When tetragonal VTiC [P4/nmm, #129] is calculated with SCAN, the electronic density of states near the Fermi level (within about 0.2 eV) is 0.719 states/eV per atom.
When orthorhombic tungsten diphosphide [Cmc21, #36] (ε_biax = -2% in the (001) plane) is calculated with MS-B86bl, the electronic density of states near the Fermi level (within about 0.2 eV) is 0.159 states/eV per atom, the strain energy is 16.12 meV per atom and the average in-plane stress (tensile positive) is -8.946 GPa.
We ran DFT-PBEsol on tetragonal ZnCu4Ge2 [P4/mmm, #123] and found that its electronic density of states near the Fermi level (within about 0.2 eV) is 0.258 states/eV per atom.
When cubic Pd2YLa [Fm-3m, #225] (lattice parameters set to LaYAg2 values) is calculated with DFT-HSE06, the electronic density of states near the Fermi level (within about 0.2 eV) is 0.607 states/eV per atom and the ⟨vF⟩ is 6.124 10⁵ m/s.
We ran rVV10 on Sc2B [P-3m1] (on the lattice of Sc2C) and found that its electronic density of states near the Fermi level (within about 0.2 eV) is 1.490 states/eV per atom and its ⟨vF⟩ is 2.093 10⁵ m/s.
We ran DFT-HSE06 on Ti2ZrNi [P4/mmm] and found that its electronic density of states near the Fermi level (within about 0.2 eV) is 0.679 states/eV per atom, its ⟨vF⟩ is 3.288 10⁵ m/s, its polycrystalline shear modulus in the Voigt-Reuss-Hill approximation is 57.95 GPa, its VRH-averaged elastic modulus E is 151.1 GPa, its C11 is 226.3 GPa and its C12 is 79.08 GPa.
We ran DFT-HSE06 on SrRuO3 [I4/mcm] (+1% uniaxial strain along [001]) and found that its electronic density of states near the Fermi level (within about 0.2 eV) is 0.166 states/eV per atom, its spin polarization around the Fermi energy is -99.94 %, its largest local spin magnetic moment μ_spin is 1.256 μB, its strain energy is 0.823 meV per atom and its tension-positive uniaxial stress is 2.279 GPa. In the lab, unstrained SrRuO3 (perovskite, Pnma) shows an ordered moment of 1.4 μB (for Ru, neutron diffraction).
When L10 CuAu (uniaxial strain ε = +1% along [110]) is calculated with TPSS, the electronic density of states near the Fermi level (within about 0.2 eV) is 0.302 states/eV per atom, the ⟨vF⟩ is 9.556 10⁵ m/s, the strain energy is 0.288 meV per atom and the tension-positive uniaxial stress is 0.808 GPa.